With B2GP-PLYP-D3(BJ)//ωB97X-D3(BJ), we obtain for the gas-phase ionizing electron–TaF4(NiPr2) collision yielding F + TaF3(NiPr2)⁺ + 2e with the ion in a rearranged structure (remark: not checked against measurements) a thermochemical threshold energy at 0 K of 12.04 eV.

With PBEsol, we obtain for randomly placed Cl atoms on Co sites in CoSi2 [Fm-3m] (5.8 per 100 lattice sites, or 17% of the Co sites) (remark: many defects may have changed form on relaxing; not fully relaxed) a typical distance from Cl to the nearest Cl of 4.00 Å, a typical distance from Cl to the nearest Co of 3.25 Å, a typical distance from Cl to the nearest Si of 2.21 Å, a typical distance from Co to the nearest Co of 3.74 Å, a typical distance from Co to the nearest Si of 2.23 Å and a typical distance from Si to the nearest Si of 2.50 Å.

Calculations on WS2 [P63/mmc] (2H polytype, in tension along [2-1-10], other stresses relaxed) with r2SCAN+rVV10 yield a strain energy (at 15% tensile strain) of 201.1 meV/atom.

Calculations on an individual Cl atom on an uncovered GaAs(110) substrate with transition-state theory on HSE06//r2SCAN+rVV10 with r2SCAN+rVV10's prefactor (remark: the same calculation in r2SCAN+rVV10 missed its lab check on barriers; the program warned about an electronic state) yield a rate per path of hopping in the easiest direction (25 °C) of 1400 s⁻¹, a rate per path of hopping in the easiest direction (100 °C) of 100000 s⁻¹, a rate per path of hopping in the easiest direction (250 °C) of 1.4e+07 s⁻¹ and a rate per path of hopping in the easiest direction (400 °C) of 2.2e+08 s⁻¹.

Calculations on the Ag-O pair (Ag on Mo's site and interstitial O) in Mo [Im-3m] (108-site supercell) with r²SCAN (remark: not checked against measurements; the interaction reaches far, so further shells and periodic images may matter) yield a binding energy (of the most stable configuration found, positive if they attract) of 0.625 eV.

With HSE06 on r2SCAN geometries, we obtain for an O atom (bonded to 3 In; 3.95 Å from the defect) at an O vacancy holding one H (charge -1; as H on metal; the missing O was bonded to 2 In and 1 Zn; nearest metals In at 1.4 Å, In at 2.0 Å, Zn at 3.1 Å, Zn at 3.2 Å and In at 3.7 Å) in indium zinc oxide (amorphous, 2 In per 1 Zn) (remark: such values missed their lab check; a learned potential made the glass; metals trap two of the electrons, and in HSE06 such forms are almost never as stable as charge +1; includes a lasting rearrangement of the glass) a quadrupole coupling C_Q of ¹⁷O of 3.41 MHz.

Calculations on the complex formed by a nitrogen atom occupying an oxygen lattice site and a nitrogen atom occupying an oxygen lattice site in hafnon (hafnium silicate) (charge -1, spin 1/2, about C1 symmetry, nucleus: Si with 3 O at 1.62 to 1.63 Å and 1 N at 1.70 Å, 1.7 Å from the atom with the most spin) with DD-PBE0 on HSE06 geometries (remark: this charge is never the stable one; the isotropic part lacks core polarization) yield an isotropic ²⁹Si hyperfine coupling a of 31.7 MHz and an axial ²⁹Si hyperfine coupling b (A∥ = a + 2b) of 1.08 MHz.

With RPBE//rev-vdW-DF2, we obtain for the step HCOOH* → CHOH* + O* on hfac-precovered Ru(0001) (1.3 hfac/nm²) (1.59 nm² cell, hfac: hexafluoroacetylacetonate) (remark: not checked against measurements; an adsorbed state may be short-lived) a reaction energy (each species adsorbed separately) of -0.20 eV.

Calculations on the band of the rock of CH2 bonded to two C (mixed with the bend of CH bonded to two C and Ru; the lower in wavenumber of 2 such; one mode per cell) at the reacting site after the step Ru(chd)(CO)3 → Ru(chd)(CO)2* + CO (chd = 1,3-cyclohexadiene) on β-Si3N4(0001) with 6.0 NH2 and 6.0 NH per nm² (1.5 nm² cell) with PBEsol (remark: not checked against measurements; the product may have lower forms) yield an infrared intensity (per cell, field normal to the surface) of 4.5 km/mol.

Calculations on the aqueous-phase hydrolysis of the Ge-O linkage by water in the Ge(OH)3-OGe(OH)3 cluster representing GeO2 (microsolvated by 6 additional waters, in pure water, associative channel) with r2SCAN-D4/SMD//B3LYP-D4 (remark: this method missed its lab check) yield a Gibbs energy of the reactant complex relative to the separated reactants (25 °C) of -9.9 kJ/mol, a Gibbs energy of the first transition state relative to the separated reactants (Ge-O forms, 25 °C) of 6.6 kJ/mol, a Gibbs energy of the first intermediate relative to the separated reactants (adduct, 25 °C) of 2.5 kJ/mol, a Gibbs energy of the second intermediate relative to the separated reactants (adduct, 25 °C) of 20.2 kJ/mol, a Gibbs energy of the third intermediate relative to the separated reactants (adduct, 25 °C) of 16.0 kJ/mol and a Gibbs energy of the fourth transition state relative to the separated reactants (Ge-O breaks, 25 °C) of 17.9 kJ/mol.

With r2SCAN+rVV10//rev-vdW-DF2, we obtain for the reaction MoCl5* → MoCl4* + Cl* on Si-terminated Mo3Si(110) precovered with 8.9 Si per nm² (1.35 nm² cell) (remark: this method puts whole depositions too far uphill; it may split as it lands) a reaction energy (each species adsorbed separately) of -0.63 eV.

With r²SCAN, we obtain for an added carbon atom in amorphous Ru37Ta37N26 (in one cell, at the most stable site, with nearby atoms Ru 2.04, Ta 2.15, Ru 2.17, Ta 2.18, Ta 2.20, Ta 2.29 Å away) (remark: a learned potential made the glass) a vibrational frequency of C in the fixed host (lowest of three modes) of 480 cm⁻¹, a vibrational frequency of C in the fixed host (middle of three modes) of 640 cm⁻¹ and a vibrational frequency of C in the fixed host (highest of three modes) of 673 cm⁻¹.

Calculations on planar-constrained hexagonal h-GaN with 8.33% of the cations replaced by Ca and 8.33% by Zr (-2% biaxial strain relative to the wurtzite phase's (0001) plane, one Ga40Ca4Zr4N48 SQS cell) with r²SCAN (remark: not checked against measurements) yield a lattice constant a of 3.208 Å and a lattice constant c of 5.576 Å.

Calculations on an O atom (of a hydroxyl; neighbours Zn at 2.04 Å (which has 5 O), Ga at 2.10 Å (5 O), Zn at 2.15 Å (5 O); H at 0.973 Å; 0.97 Å from the defect) at interstitial H (charge -1; as a hydroxyl; nearest metals Zn at 2.5 Å, Ga at 2.5 Å, Zn at 2.6 Å, Ga at 2.7 Å and Zn at 2.8 Å) in amorphous phase of In-Ga-Zn-O with 1:1:2 cation stoichiometry with HSE06 on r2SCAN geometries (remark: such values missed their lab check; a learned potential made the glass; metals trap two of the electrons, and in HSE06 such forms are almost never as stable as charge +1; includes a lasting rearrangement of the glass) yield a quadrupole coupling C_Q of ¹⁷O of -5.89 MHz and a field-gradient asymmetry η of 0.48.

With r2SCAN+rVV10//rev-vdW-DF2, we obtain for the reaction SiHF* → SiH* + F* on Ni/Si-terminated NiSi(010) (axes b < a < c) (remark: the same calculation in rev-vdW-DF2 missed its lab check; the barrier may be far too high, as the top wasn't joined to the reactant; no saddle, as the path falls straight to the products) an energy of the proposed path's top above the adsorbed reactant of 0.50 eV.

With r2SCAN+rVV10, we obtain for the band of the Si-H stretch of SiH bonded to three Si (4 modes per cell) beside the reacting site before the step GeCl4(g) → GeCl3* + Cl* (at two bonded surface atoms (bare Si and bare Si)) on otherwise H-covered Si(110) (1.3 nm² cell) a mean length of the stretching bonds of 1.495 Å and a Cartesian force constant between the bond's two atoms (along the bond) of 15.8 eV/Å².